r²SCAN+rVV10 gives HfO2:Er (Pca2₁, 6.25% cation-site substitution, 1.56% of O sites vacant for charge balance) (Hf30Er2O63 SQS (one configuration), (001) film, in-plane strain 0% biaxial, single domain, long axis labelled 1, polarization axis labelled 3 with its sense taken from the fluorite parent) a clamped-ion piezoelectric constant e33 of 0.58 C/m², an internal-strain part of the piezoelectric constant e33 of -1.91 C/m² and a clamped-ion elastic constant C33 of 444 GPa.
r2SCAN predicts that a Ga atom (bonded to 4 O; 3.66 Å from the defect) at an O vacancy holding one H (charge -1; as H on metal; the missing O was bonded to 2 Ga and 1 Zn; nearest metals Ga at 1.6 Å, Zn at 1.7 Å, Ga at 2.1 Å, Ga at 3.1 Å and Zn at 3.5 Å) in a-InGaZnO4 (cooling rate 3 K/ps) (remark: not checked against measurements; a learned potential made the glass; it may ionize in a larger cell; metals trap two of the electrons, and in HSE06 such forms are almost never as stable as charge +1; without the cell's charged background, about 0.2 eV higher per unit of positive charge; with the core hole its sign may differ) has an initial-state Ga 1s binding-energy shift (relative to its element's mean in the defect-free film) of -0.01 eV and an initial-state Ga 1s binding-energy shift (relative to the same atom without the defect) of 0.06 eV.
r²SCAN+rVV10 gives the reaction Si-C + H2 → Si-H + H-C of one molecule with one Si-C bond in SiBCN (amorphous, 8 at% H, model formula Si28B24N54C8H10) (cleavage of one 1.82 Å bond selected for a low-lying TS, attacked Si coordinated to 3 N and 1 C, departing C to 1 B and 2 Si at 106° and 133° relative to the cleaved bond) (remark: barely checked against measurements; the glass is a bond-switching model; other bonds change too; this glass's gap and easiest reactions may be those of defects; probably about 0.2 eV too low, to judge by coupled cluster on molecules; the attacked bond doesn't fully break) an activation barrier (from the molecule's lowest state beside the bond) of 1.53 eV.
r2SCAN predicts that wurtzite AlN co-doped with Mg (33.3% of cation sites) and V (16.7% of cation sites) (zero stress, one Al24Mg16V8N48 special quasirandom structure (SQS), single-domain) (remark: not checked against measurements) has an elastic constant C11 of 287 GPa, an elastic constant C12 of 122 GPa, an elastic constant C13 of 107 GPa, an elastic constant C33 of 201 GPa and an elastic constant C44 of 87 GPa.
r²SCAN+rVV10//rev-vdW-DF2 predicts that SiH4* → SiH3* + H* on Si-terminated CoSi2(111) with 16.1 Si/nm² preadsorbed (periodic surface cell of 1.12 square nanometres) (remark: not checked against measurements) has a reaction energy (each species adsorbed separately) of -1.14 eV.
harmonic transition-state theory on RPBE//rev-vdW-DF2 predicts that the cleavage of adsorbed N2H4 into 2 surface-bound NH2 fragments on the (0001) surface of ruthenium already carrying 1.9 acetylacetonate groups per square nanometer (1.59 nm² cell, acac: acetylacetonate) (remark: any barrier to entering the layer is left out) has a log10 of the reaction probability per collision from the gas (300 °C, if the layer doesn't block it) of -0.3.
r²SCAN+rVV10 gives polar orthorhombic (Pca21) ZrO2 with Ge on 3.12% of the cation sites and Ti on 3.12% of the cation sites (cell and ions relaxed to zero stress, single Zr30GeTiO64 SQS cell) a mean Bader charge of Ge of 2.51 e, a mean Bader charge of Zr of 2.69 e, a mean Bader charge of Ti of 2.36 e and a mean Bader charge of O of -1.34 e.
r²SCAN+rVV10 gives a free-standing (100) film of 6 cation layers cut from tetragonal (P42/nmc) HfO2 (indexed on a 3.6 × 3.6 × 5.2 Å cell, bare) (remark: not checked against measurements; the film left that phase as it relaxed, and what it became depends on the search) a mean bond length in cation layer 1 (counted from the surface, mean of both faces) of 2.101 Å, a mean bond length in cation layer 2 (counted from the surface, mean of both faces) of 2.124 Å and a mean bond length in cation layer 3 (counted from the surface, mean of both faces) of 2.110 Å.
r²SCAN+rVV10 predicts that the etch step (*N)2(*NH)Si(OH) + HF(g) → (*N)(*NH)SiF(OH) + *NH (HF breaking the Si-N back bond (to *N), with a neighbouring group of the surface as the proton's relay) on β-Si3N4(0001) with 6.0 OH and 6.0 NH per nm² (1.50 nm² cell) (remark: the surface is metastable, as it has a lower form) has a zero-point correction to the activation barrier (from the adsorbed state) of 0.01 eV, a zero-point correction to the transition-state energy (relative to the separated reactants) of 0.09 eV, a zero-point correction to the adsorption energy before reaction of 0.08 eV and a zero-point correction to the reaction energy (from the separated reactants to the product) of 0.11 eV.
scalar-relativistic Hartree-Fock gives an isolated pair of neutral K and Te atoms (lowest electronic state found, head-on collision, by centre-of-mass energy) (remark: not checked against measurements) a distance of closest approach (at 1000 eV) of 0.605 Å and a distance of closest approach (at 3000 eV) of 0.4097 Å.
r²SCAN+rVV10 predicts that tricarbonyl(trimethylenemethane)ruthenium adsorbed on a full inhibitor layer of trimethoxy(propyl)silane (bound by Si(nPr)(OMe)3 → SiC5H13O2* + CH3O*; 1.7 per nm²), less one molecule per cell, on clean (100) surface of TiN (1.78 nm² periodic slab model) has a shortest distance from the molecule's O to the surface's Ti of 2.14 Å, a shortest distance from the molecule's C to the surface's Ti of 2.14 Å, a height of the precursor's Ru above the undisturbed layer's top heavy atom of -1.1 Å and a net Bader charge of the adsorbed molecule of -1.21 e.
harmonic transition-state theory on r²SCAN+rVV10//rev-vdW-DF2 predicts that *Al(C2H5)3 + *NiCl2 → *Al(C2H5)3Cl + *NiCl on the mixed Al/Ni-terminated NiAl(110) surface (remark: the same calculation in rev-vdW-DF2 missed its lab check on barriers; the saddle is only one stage's, and another may be higher; DFT didn't follow the whole path) has a log10 of the forward rate constant in s⁻¹ (200 °C, per site at unit coverages) of 3.2, a log10 of the forward rate constant in s⁻¹ (300 °C, per site at unit coverages) of 5.1, a log10 of the forward rate constant in s⁻¹ (400 °C, per site at unit coverages) of 6.5 and a log10 of the backward rate constant in s⁻¹ (300 °C, per site at unit coverages) of 9.0.
r²SCAN+rVV10 predicts that Yb-doped zinc-blende GaN (33.3% of cations replaced) (cell and ions relaxed to zero stress, single Ga32Yb16N48 SQS cell) (remark: the same calculation in HSE06 missed its lab check; 4f levels left out) has a computed band gap (counting any defect levels) of 2.31 eV.
r²SCAN+rVV10 predicts that Hf0.5Zr0.5O2 in the polar orthorhombic Pca2_1 structure with Y replacing 6.25% and Ce replacing 3.12% of the cations, charge-balanced by vacancies on 1.56% of the O sites (0 GPa, one Zr15Hf14Y2CeO63 quasirandom supercell, spatially uniform +P to −P switching, cross-plane oxygen motion through Pbcm) (remark: not checked against measurements) has a switching barrier of 144.1 meV per formula unit, an energy of the reversed state relative to the start, with the dopants left in place of 16.0 meV per formula unit and a spontaneous polarization (half the charge switched along c) of 67.8 μC/cm².
r²SCAN+rVV10 gives a ferroelectric Pca2_1 Hf0.5Zr0.5O2(001) film sandwiched between Mo(110) electrodes under short-circuit conditions (8 cation planes thick, ordered alloy, bcc Mo strained to fit the film, abrupt single-domain model, polarization counted from cubic fluorite, with 1/2 O removed for each outermost cation at its top interface, polarized away from the top interface, planes counted from the interface that the polarization points away from) (remark: not checked against measurements) a density of states at the Fermi level in cation plane 1 of 0.14 per eV per cation, a density of states at the Fermi level in cation plane 2 of 0.0092 per eV per cation, a density of states at the Fermi level in cation plane 3 of 0.00054 per eV per cation, a density of states at the Fermi level in cation plane 4 of 4.2e-05 per eV per cation, a density of states at the Fermi level in cation plane 5 of 4.6e-05 per eV per cation and a density of states at the Fermi level in cation plane 6 of 0.00060 per eV per cation.
rev-vdW-DF2 gives the reaction Al(CH3)(Cp)* → Al(CH3)* + (Cp)* on Al-terminated Al3Ti(110) a Al-C distance in the transition state (breaking bond) of 2.54 Å, a magnitude of the transition state's imaginary frequency (rigid slab) of 29 cm-1, a net Bader charge on the adsorbate in the transition state of -0.61 e and a zero-point correction to the forward barrier of -0.03 eV.
LAK + a wind-force scattering model gives the exchange of a solute Ti atom with a neighboring W vacancy in W in Im-3m, cubic (2.74 Å hop along (0.5, 0.5, 0.5) in fractional coordinates) (remark: the same calculation in r2SCAN missed its lab check; the calculated sign isn't robust; its sign is often wrong in transition metals) an electron-wind coefficient K, the wind's effective charge times the resistivity (negative if pushed along the electron flow) (current along the jump) of 17 μΩ cm.
r2SCAN predicts that monoclinic ZrO2, space group P21/c, with Ga on 6.25% and Ta on 6.25% of cation sites (cell and ions relaxed to zero stress, single Zr28Ga2Ta2O64 SQS cell) (remark: not checked against measurements) has an energy relative to the polar Pca21 phase of -46.4 meV per formula unit.
r²SCAN+rVV10 gives 4-atom ruthenium nucleus on α-cristobalite SiO2(101) bearing 4.9 single (non-geminal) silanols per nm² (remark: this method missed its lab check; reactions weren't searched for, so a lower one may exist) an energy of a form that breaks surface bonds, relative to the lowest intact form of -0.86 eV.
transition-state theory on optB88-vdW//r²SCAN+rVV10 (no better than guessing on published processes) predicts that the initial uptake of (2,4-dimethylpentadienyl)(ethylcyclopentadienyl)ruthenium after the inhibitor butanal (100 Pa; a full layer wherever it stays) on clean Ru(0001) vs. methylated amorphous SiO2 as a proxy for SiOCH, with Si-CH3 and OH densities of 2.8 and 1.4 nm⁻² (10 Pa precursor partial pressure) (remark: r2SCAN+rVV10 missed its lab check on sticking probabilities; first steps on ideal surfaces, not a film's selectivity; one patch of a glass that a learned potential made; the limits are for a further step that takes 1 s or no time; the slab may have a lower form; this approach missed its lab check on selectivity; uptake on Ru(0001) may be too high; uptake on SiOCH may be too low) has a lower limit of log10 of the uptake rate on Ru(0001) over that on SiOCH (150 °C) of -2.7 and a upper limit of log10 of the uptake rate on Ru(0001) over that on SiOCH (150 °C) of -1.2.
RPBE + a Boltzmann size-effect model gives CrB-type HfAl in Cmcm, orthorhombic (orientation-averaged, single crystal, diffuse surface scattering (p = 0)) (remark: not checked against measurements; its bulk resistivity comes from a calculation that missed its lab check) a thin-film resistivity at 295 K (5 nm thick) of 53.9 μΩ cm, a thin-film resistivity at 295 K (10 nm thick) of 44.9 μΩ cm, a thin-film resistivity at 295 K (20 nm thick) of 40.4 μΩ cm and a thin-film resistivity at 295 K (50 nm thick) of 37.9 μΩ cm.
RPBE gives ZrN in Fm-3m, cubic (under uniaxial tension along [100], all other stress components relaxed) (remark: not checked against measurements; in r2SCAN an instability sets in before the peak) an engineering tensile strain at the peak stress of 12.5 %.
r²SCAN + a Boltzmann size-effect model predicts that B2 MgAg in Pm-3m, cubic (single-crystalline, (110) top surface, in-plane current with I ⟂ [001], specularity parameter p = 0 at all surfaces) (remark: not checked against measurements; its bulk resistivity comes from a calculation that missed its lab check) has a square-wire resistivity at 295 K (5 nm wide) of 25.3 μΩ cm, a square-wire resistivity at 295 K (10 nm wide) of 14.3 μΩ cm and a square-wire resistivity at 295 K (20 nm wide) of 8.73 μΩ cm.
DLPNO-CCSD(T)/CBS//B3LYP-D4 plus ωB97M-V/SMD solvation predicts that Si-O bond breaking by F⁻(aq) in SiO2 modeled as a Si(OSiH3)(OH)2-OSiH3 cluster (3 added explicit waters, c(etchant) = 1 mol/L, along the associative path) (remark: this method missed its lab check; the change with temperature is unreliable) has a log10 of the Eyring rate per bond in s⁻¹ (80 °C, 1 mol/L of etchant) of 0.4.